DFT results

| Formula | Symmetry | Method | Remark | Result |
|---|---|---|---|---|
| trigonal AuInTe2 | P3m1 | MACE-MPA-0 (machine-learned potential) | - | elastic constant C11 68.52 GPa; elastic constant C12 44.12 GPa; elastic constant C13 9.96 GPa; elastic constant C33 30.53 GPa; elastic constant C44 -1.42 GPa |
| B2 HfIr | Pm-3m | PBEsol | doubtful: the cell is unstable against strain in DFT | elastic constant C11 182.5 GPa; elastic constant C12 238.7 GPa; elastic constant C44 76.63 GPa |
| rhombohedral Cu2ClBr | R-3m | SevenNet-0 (machine-learned potential) | - | elastic constant C11 79.22 GPa; elastic constant C12 55.18 GPa; elastic constant C13 44.42 GPa; elastic constant C33 89.87 GPa; elastic constant C44 2.22 GPa |
| cubic Ta4Ge3C | P-43m | PET-OMAD-S (machine-learned potential) | doubtful: the cell is unstable against strain in DFT | elastic constant C11 129.5 GPa; elastic constant C12 117.6 GPa; elastic constant C44 -17.71 GPa |
| trigonal GeSbCl | P3m1 | PET-OMAD-S (machine-learned potential) | doubtful: it relaxed to a cell whose proportions differ from the given one's by over 8% | elastic constant C11 16.10 GPa; elastic constant C12 41.53 GPa; elastic constant C13 38.23 GPa; elastic constant C33 72.53 GPa; elastic constant C44 -44.08 GPa |
| hexagonal Lu3CuS3Te2 | P-62m | PBE | - | elastic constant C11 57.23 GPa; elastic constant C12 45.83 GPa; elastic constant C13 24.04 GPa; elastic constant C33 51.66 GPa; elastic constant C44 -0.49 GPa |
| YAl4BN6 | P3m1 | SevenNet-0 (machine-learned potential) | - | elastic constant C11 138.9 GPa; elastic constant C12 267.0 GPa; elastic constant C13 110.8 GPa; elastic constant C33 348.2 GPa; elastic constant C44 -421.1 GPa |
| tetragonal HfZr2NbO8 | I-4 | MACE-MPA-0 (machine-learned potential) | - | elastic constant C11 387.2 GPa; elastic constant C12 132.9 GPa; elastic constant C13 98.02 GPa; elastic constant C33 322.1 GPa; elastic constant C44 11.91 GPa |
| rhombohedral Li5Sb | R32 | PET-MAD-S 1.6 (machine-learned potential) | - | elastic constant C11 29.24 GPa; elastic constant C12 25.47 GPa; elastic constant C13 11.77 GPa; elastic constant C33 47.33 GPa; elastic constant C44 14.42 GPa |
| tetragonal NaSn2 | I4/mmm | PW91 | doubtful: the cell is unstable against strain in DFT | elastic constant C11 26.34 GPa; elastic constant C12 48.56 GPa; elastic constant C13 22.68 GPa; elastic constant C33 32.57 GPa; elastic constant C44 9.85 GPa |
| cubic GeTi | Pm-3m | PBEsol | doubtful: the cell is unstable against strain in DFT | elastic constant C11 -32.75 GPa; elastic constant C12 205.0 GPa; elastic constant C44 -121.0 GPa |
| Ta | Fm-3m | MACE-MPA-0 (machine-learned potential) | doubtful: the cell is unstable against strain in DFT | elastic constant C11 85.87 GPa; elastic constant C12 230.7 GPa; elastic constant C44 -9.10 GPa |